Compound; Case; Functional; Remark; Result
bixbyite Sc₂O₃; N_O, q = +4, point group C1; HSE06 at r2SCAN's lattice; -; ⟨d(N–O)⟩ over 2 O neighbors of the defect N 1.344 Å
the transition state of the gas-phase reaction CoCp2 + Si(NH2)4 → Co(NH2)Cp + Si(NH2)3(cyclo[CHCHCHCHCH]); "doublet path; second reactant: a molecular model of an amino group; surface modeled: silicon nitride"; ωB97X-D3(BJ); another of the model's groups binds in the highest saddle, which may lie too low; "absolute value of the imaginary frequency 176 cm^-1; cobalt–nitrogen interatomic distance for the additional bond joining the reactants 1.99 Å; Co–N Mayer BO (additional inter-reactant bond) 0.56; sum of Hirshfeld charges on the atoms of the first reactant -0.23 e; sum of atomic spin populations over the first reactant 1.00"